Simulation summary

1. monoclinic Cu2SiS3 [Cc], +3% biaxial strain in the (001) plane, other dimensions held: r²SCAN mean distance to the nearest neighbour 2.208 Å, shortest distance from Si to its first shell of neighbours 2.122 Å, longest distance from Si to its first shell of neighbours 2.264 Å
2. Nb2AsP [Pc], +5.4% shear strain between [100] and [010]: r²SCAN mean distance to the nearest neighbour 2.563 Å, shortest distance from Nb to its first shell of neighbours 2.545 Å, longest distance from Nb to its first shell of neighbours 2.621 Å
3. HfNbMo2N4 [P2/m], on the lattice of HfZrMo2N4: PBEsol mean distance to the nearest neighbour 2.210 Å, mean distance from the Nb site to its 6 nearest neighbours 2.233 Å
4. Mo-W compound Mo2W5 [R-3m], lattice fixed to that of Ti2W5: r²SCAN mean distance to the nearest neighbour 2.732 Å, mean distance from the Mo site to its 14 nearest neighbours 2.922 Å
5. LiScNiGe (lithium scandium nickel germanide) [F-43m], lattice fixed to that of LiScNiSi: PBEsol mean distance to the nearest neighbour 2.559 Å, mean distance from the Ge site to its 8 nearest neighbours 2.559 Å
6. BaSrCu2S2F2 [P4mm], applied [110]–[001] shear of +1.2%: r²SCAN mean distance to the nearest neighbour 2.450 Å, shortest distance from Ba to its first shell of neighbours 2.608 Å, longest distance from Ba to its first shell of neighbours 2.620 Å
7. AlAg2InO4 (aluminum silver indium oxide) [P-3m1], lattice fixed to that of ScAg2InO4: r²SCAN mean distance to the nearest neighbour 2.111 Å, mean distance from the Al site to its 6 nearest neighbours 2.070 Å
8. Ca4BaTe5 (calcium barium telluride) [I4/mmm], lattice fixed to that of Ca4PbTe5: r²SCAN mean distance to the nearest neighbour 3.139 Å, mean distance from the Ba site to its 6 nearest neighbours 3.266 Å
9. ScGaAl2N4 (scandium gallium aluminum nitride) [P-42m], +1.5% biaxial (001) strain at constant perpendicular cell length: r²SCAN mean distance to the nearest neighbour 1.958 Å, shortest distance from Ga to its first shell of neighbours 1.999 Å, longest distance from Ga to its first shell of neighbours 1.999 Å
10. Ag2HgGeS4 [I-42m], -3% biaxial (001) strain at constant perpendicular cell length: HSE06 mean distance to the nearest neighbour 2.322 Å, shortest distance from Ge to its first shell of neighbours 2.208 Å, longest distance from Ge to its first shell of neighbours 2.208 Å
11. Mg-Ta-Cu compound MgTaCu2 [P4/mmm], lattice fixed to that of MgTaRu2: r²SCAN mean distance to the nearest neighbour 2.690 Å, mean distance from the Cu site to its 14 nearest neighbours 2.889 Å
12. CaAuO2 (calcium gold oxide) [C2/m], lattice fixed to that of SrAuO2: r²SCAN mean distance to the nearest neighbour 2.178 Å, mean distance from the Ca site to its 6 nearest neighbours 2.574 Å
13. TaNbTi2C3 (tantalum niobium titanium carbide) [R3m], lattice fixed to that of TaNbW2C3: r²SCAN mean distance to the nearest neighbour 2.132 Å, mean distance from the Ti site to its first shell of neighbours 2.146 Å
14. Cu-Al compound CuAl [P6/mmm], lattice fixed to that of NiAl: r²SCAN mean distance to the nearest neighbour 2.441 Å, mean distance from the Cu site to its 10 nearest neighbours 2.444 Å
15. Ti4CN3 [Pmmm], lattice fixed to that of Hf4CN3: r²SCAN mean distance to the nearest neighbour 2.253 Å, mean distance from the Ti site to its 6 nearest neighbours 2.272 Å
16. chalcopyrite copper gallium sulfide [I-42d]: r²SCAN mean distance to the nearest neighbour 2.294 Å, lattice constant a 5.320 Å, lattice constant c 10.51 Å; vs experiment: a = 5.35, c = 10.46 Å (chalcopyrite, 298 K)
17. Mo4PdSi5 (molybdenum palladium silicide) [P4/mmm], lattice fixed to that of Ru4PdSi5: r²SCAN mean distance to the nearest neighbour 2.530 Å, mean distance from the Mo site to its 8 nearest neighbours 2.538 Å
18. Mg2Sc2Ni [I4/mmm], +2% biaxial strain in the (001) plane, other dimensions held: r²SCAN mean distance to the nearest neighbour 2.908 Å, shortest distance from Ni to its first shell of neighbours 2.752 Å, longest distance from Ni to its first shell of neighbours 2.752 Å
19. CdAg2ZrS4 (cadmium silver zirconium sulfide) [I-4], lattice fixed to that of CdAg2TiS4: r²SCAN mean distance to the nearest neighbour 2.440 Å, mean distance from the Zr site to its 4 nearest neighbours 2.404 Å
20. IrSb [P63/mmc], +3.6% uniaxial strain along [1-100], other dimensions held: PBEsol mean distance to the nearest neighbour 2.732 Å, shortest distance from Ir to its first shell of neighbours 2.732 Å, longest distance from Ir to its first shell of neighbours 2.762 Å
21. Hf2WCu [P4/mmm], on the lattice of Ti2WCu: r²SCAN mean distance to the nearest neighbour 2.699 Å, mean distance from the Hf site to its 14 nearest neighbours 2.886 Å
22. La-Ni-Mg compound LaNi2Mg [R-3m], lattice fixed to that of LaNi2In: r²SCAN mean distance to the nearest neighbour 2.624 Å, mean distance from the Mg site to its 6 nearest neighbours 2.595 Å
23. VTe4 (vanadium telluride) [P4/mcc], lattice fixed to that of TaTe4: r²SCAN mean distance to the nearest neighbour 2.823 Å, mean distance from the V site to its 8 nearest neighbours 2.823 Å
24. molybdenum disilicide [P4/mmm], lattice fixed to that of FeSi2: r²SCAN mean distance to the nearest neighbour 2.220 Å, mean distance from the Mo site to its 8 nearest neighbours 2.411 Å
25. ZrHfGe2Sb2 [P4mm], lattice fixed to that of ZrNbGe2Sb2: r²SCAN mean distance to the nearest neighbour 2.807 Å, mean distance from the Hf site to its 9 nearest neighbours 2.890 Å
26. Au2InSn [I-4m2], on the lattice of Au2PdSn: PBEsol mean distance to the nearest neighbour 2.906 Å, mean distance from the In site to its 12 nearest neighbours 2.909 Å
27. CuMnAs (copper manganese arsenide) [P4/nmm], -3% biaxial (001) strain at constant perpendicular cell length: PBEsol (remark: not the ground state) mean distance to the nearest neighbour 2.351 Å, shortest distance from Cu to its first shell of neighbours 2.428 Å, longest distance from Cu to its first shell of neighbours 2.476 Å
28. GaAl5P6 (gallium aluminum phosphide) [Pmm2], lattice fixed to that of GaAl5As6: r²SCAN mean distance to the nearest neighbour 2.456 Å, mean distance from the P site to its 4 nearest neighbours 2.457 Å
29. CdI2-type nickel dioxide, applied [1-100]–[0001] shear of +2.4%: HSE06+D3 mean distance to the nearest neighbour 1.846 Å, shortest distance from O to its first shell of neighbours 1.846 Å, longest distance from O to its first shell of neighbours 1.846 Å
30. Sr-Mg-Al compound SrMgAl4 [P6/mmm], +2% [11-20] uniaxial strain, lateral dimensions fixed: r²SCAN mean distance to the nearest neighbour 2.867 Å, shortest distance from Sr to its first shell of neighbours 3.465 Å, longest distance from Sr to its first shell of neighbours 3.656 Å
31. SrMgRh2Ge2 (strontium magnesium rhodium germanide) [P-3m1], lattice fixed to that of CaMgRh2Ge2: r²SCAN mean distance to the nearest neighbour 2.603 Å, mean distance from the Sr site to its 14 nearest neighbours 3.356 Å
32. Hg4S2SeTe [C2/m], lattice fixed to that of Pb4S2SeTe: r²SCAN mean distance to the nearest neighbour 2.734 Å, mean distance from the Hg site to its 6 nearest neighbours 3.099 Å